Calculated properties

interstitial H in a non-crystalline In-Ga-Zn mixed oxide (In:Ga:Zn = 2:2:1 by moles of metal) (sample #2 (168 atoms), Fermi level at the CBM, relative to ½H$_{2}$) was studied in hybrid DFT (HSE06) (remark: a learned potential made the glass; the activation energy is too high, to judge by measurements), where its combined formation (lowest) and long-range migration energy, E$_{f}$ + E$_{b}$, in the +1 charge state equals 0.24 eV.
The reaction Ru(dmbd)(CO)3 → Ru(dmbd)(CO)2* + CO* (Ru(dmbd)(CO)3 = tricarbonyl(2,3-dimethylbutadiene)ruthenium) at a full inhibitor layer of acetylacetone (enol) (bound by Hacac → C5H7O2* + ½ H2; 2.7 per nm²), less one molecule per cell, on clean copper (111) surface (1.48 nm² supercell, gas pressure 10 Pa) was studied in transition-state theory on rev-vdW-DF2//r2SCAN+rVV10 (remark: not checked against measurements; from a constrained structure, not a true saddle; the inhibitors move aside, over an unknown barrier; with estimated vibrations), where its Arrhenius activation energy at 250 °C, relative to the adsorbed state equals 0.56 eV, its log10(k/s⁻¹) from the adsorbed state at 250 °C equals 5.7, its log10 of the backward rate constant (s⁻¹) at 250 °C equals 7.2 and its log10 of forward reaction events per site per second at 250 °C, disregarding the reverse reaction equals -1.9.
The reaction HfCl4 → HfCl3* + Cl* at a full inhibitor layer of 3-hexyne (bound by hexyne → C6H9* + ½ H2; 3.2 per nm²), less one molecule per cell, on clean ruthenium (0001) surface (1.57 nm² supercell, gas pressure 10 Pa) was studied in transition-state theory on r2SCAN+rVV10 (remark: not checked against measurements; from a constrained structure, not a true saddle; the product can fall back, so it assumes a further step that takes 1 s; the top may be a constrained point on the way into the layer; with estimated vibrations), where its lg(r$_{net}$ / s⁻¹) per site, competing pathways excluded, T = 150 °C equals 3.1, its lg(r$_{net}$ / s⁻¹) per site, competing pathways excluded, T = 250 °C equals 0.2 and its lg(r$_{net}$ / s⁻¹) per site, competing pathways excluded, T = 350 °C equals -1.9.
dissociative electron capture by gaseous SiH$_{2}$ClI to give SiH$_{2}$Cl⁻ and atomic iodine was studied in r2SCAN-D4//ωB97X-D3(BJ) (remark: not checked against measurements), where its E$_{th}$ (thermochemical, 0 K) equals 1.38 eV.
Within transition-state theory on optB88-vdW//r2SCAN+rVV10, the reaction Cl* + BuSH → SBu* + HCl (BuSH = butanethiol) on Si(100) (2×1) reconstructed surface with every dimer atom capped by one Cl (1.18 nm² supercell, gas pressure 10 Pa) (remark: r2SCAN+rVV10 missed its lab check on sticking probabilities; the saddle covers only part of the step) is found to have an Arrhenius activation energy at 250 °C, relative to the adsorbed state of 0.67 eV, a log10(k/s⁻¹) from the adsorbed state at 250 °C of 4.4, a log10 of the backward rate constant (s⁻¹) at 250 °C of 10.4 and a log10 of the reactive uptake coefficient at 250 °C of -8.6.
Within r2SCAN + spin-orbit coupling + Boltzmann transport with a constant mean free path, hexagonal Y$_{2}$RhSi$_{3}$ [P6$_{3}$/mmc] (relaxed using the r2SCAN functional) (remark: not checked against measurements) is found to have a relative resistivity change in a transverse magnetic field (orbital effect, averaged over three axes, B times mean free path of 100 T nm) of 4.8 %, a relative resistivity change in a transverse magnetic field (orbital effect, averaged over three axes, B times mean free path of 1000 T nm) of 110 %, a longitudinal orbital MR ratio [ρ(B) − ρ(0)]/ρ(0) at Bℓ = 100 T nm, three-axis mean of 2.0 % and a longitudinal orbital MR ratio [ρ(B) − ρ(0)]/ρ(0) at Bℓ = 1000 T nm, three-axis mean of 23 %.
The reaction [C2H4S2]H* + MoO2Cl2 → [C2H4S2]MoO2Cl* + HCl at a full inhibitor layer of 1,2-ethanedithiol (bound by ethanedithiol + NH2* → C2H5S2* + NH3; 3.4 per nm²) on amorphous Si3N4 with 4.3 NH2 and 4.3 NH per nm² (1.16 nm² cell) was studied in ωB97M-V//r2SCAN+rVV10 (remark: not checked against measurements; its edge-sharing tetrahedra may be unusually reactive; one patch of a glass that a learned potential made; the reference layer relaxed to a lower form; the slab has a lower form), where its E$_{TS}$ − E(separated reactants) equals 0.34 eV, its E$_{a}$ from the adsorbed state equals 1.09 eV, its E(adsorbed products) − E(separated reactants) equals -0.38 eV and its ΔE, separated reactants → separated products equals -0.09 eV.
A defect pair of copper substituting for gallium and the arsenic vacancy in zinc blende gallium(III) arsenide [F$\bar{4}$3m] (most stable geometry for each charge state) was studied in DD-r2SCAN, where its lowest diagonal component of the elastic dipole tensor in its principal axes, for charge state +1 and a Fermi level at the valence band edge (positive if it swells the crystal) equals 2.5 eV, its intermediate principal double-force moment of the defect (elastic dipole, positive = expansive), charge +1, Fermi level at the top of the valence band equals 7.9 eV and its largest principal elastic dipole component, q = +1, Fermi level referenced to and set at the VBM (positive sign for lattice dilation) equals 7.9 eV.
A surface W atom (bonded to H and 10 W, and to Si of the adsorbate; 0.1 Å above the adsorbate-free surface's top heavy atom; one of 6 alike) beside reacted trisilylamine (split into H8NSi3 (on W) and H (on W)) on adsorbate-free W(110) (adsorption density 0.88 nm⁻²) was studied in r2SCAN on r2SCAN+rVV10 geometries (remark: other products may be lower), where its initial-state Bader charge of W (no core hole) equals 0.16 e, its final-state partial charge on W from Bader analysis, including the charge of the core hole equals -0.48 e and its full span of initial-state W 4f7/2 XPS shifts within the set of like atoms (highest − lowest) equals 0.37 eV.
Cr_Zr point defect in suspended monolayer 1T-ZrS$_{2}$ was studied in hybrid DFT (HSE06) (remark: a carrier spreads over the cell; such sites, shapes and spins missed their lab check), where its shortest Cr–S bond length, charge state 0 equals 2.47 Å and its Cr Bader charge, charge state 0 equals 1.43 e.
Within RPBE, a 5-atom Mo cluster on bare TiN(100) (unreacted with the surface) (remark: the same calculation in r2SCAN+rVV10 missed its lab check) is found to have an energy of the heaped or upright form less the flat-lying form of -0.54 eV.
the reaction CH* → C* + H* on Ru/Si-terminated CsCl-type RuSi(110) was studied in harmonic transition-state theory on optB88-vdW//rev-vdW-DF2 (remark: the same calculation in rev-vdW-DF2 missed its lab check on barriers; the surface itself rearranges), where its log10 of the forward rate coefficient in s⁻¹ at 200 °C equals 3.9, its log10 of the forward rate coefficient in s⁻¹ at 300 °C equals 5.5, its log10 of the forward rate coefficient in s⁻¹ at 400 °C equals 6.7 and its 300 °C reverse rate constant per site at unit coverages, log10(k/s⁻¹) equals 8.2.